{"compound": "SiGe", "space_group": "Pmna", "system": "under -3% of biaxial strain in the (001) plane", "method": "PBE0", "remark": "doubtful", "theoretical widest gap in the density of states around E_F [eV]": 1.314, "theoretical HOMO-LUMO energy gap ΔE_HL [eV]": 1.314, "experimental value": "Si0.5Ge0.5 (alloy, amorphous): optical gap 1.43 eV (film, hydrogenated a-Si,Ge:H, about 50 at.% Ge, magnetron sputtered, Tauc plot)"}
{"compound": "In2SeS", "space_group": "P3m1, #156", "system": "nanosheet, 1L", "method": "HSE06@PBE", "remark": "doubtful", "electron affinity χ [eV]": 4.33}
{"compound": "CoIrGeSi", "space_group": "P21, #4", "method": "PBE", "remark": "doubtful", "electronic density of states near the Fermi level (within about 0.2 eV) [states/eV per atom]": 0.263}
{"compound": "ZnCd2S2Se (100)", "space_group": "I-4m2, #119", "system": "film thickness 8.1 Å", "method": "LDA", "remark": "doubtful: it includes the strain energy of another functional's geometry", "surface energy [J/m^2]": 0.49}